DFT results

With DFT-r2SCAN, we obtain for inverse spinel Mn2FeO4 (space group Imma) a degree of elongation of the equilibrium particle shape of 1.04, a flatness of the crystal's equilibrium form of 1.04, an average surface energy γ_avg of the Wulff particle of 1.157 J/m^2, an energy of formation of a 5 nm nanocrystal of -1.820 eV per atom and a Wulff crystal sphericity of 0.95.
With r²SCAN+rVV10, we obtain for sodium niobium iodide (Na2NbI6) (space group R-3, No. 148) an enthalpy of formation of -0.9 eV per atom.